According to ωB97M-V/SMD//B3LYP-D4 with 12 explicit outer waters, the uncharged aqueous species [As(C2H4NO2)2(OH)] (seesaw, singlet, ligand bound by 2 amine N and 1 carboxyl O; ligand, in any protonation state: glycinate) (remark: a species may have a lower form) has a total charge on the outer waters from IAO population analysis of -0.27 e.
According to ωB97M-V/SMD//B3LYP-D4 with 12 explicit outer waters, the aqueous [TiO(C3H4O3)(OH)2]²⁻ ion (trigonal bipyramidal, singlet, ligand bound by 1 alcohol O and 1 carboxyl O; ligand, in any protonation state: L-lactate) has a total charge on the outer waters from IAO population analysis of -0.60 e.